tetradymite-type Bi2TeSe2 by r2SCAN+rVV10 -> formation energy per atom -0.35 eV per atom [experiment: formation enthalpy = -128 kJ/mol]
RbCuTe3 (space group No. 2) by HSE06 -> calculated band gap 0.97 eV
La2MnZrO6 (space group No. 14) by r2SCAN+U -> formation energy per atom -3.48 eV per atom
Hg3WO6 (space group P-1) by a photodiode's simulation (drift-diffusion, with HSE06's gap and AMSET on r2SCAN's bands) -> bandwidth (BW) as a photodiode 0.75 GHz, bandwidth-efficiency product (BEP) 0.75 GHz, photodiode saturation current density 81.2 A/cm², QE (λ = 355 nm) 100 %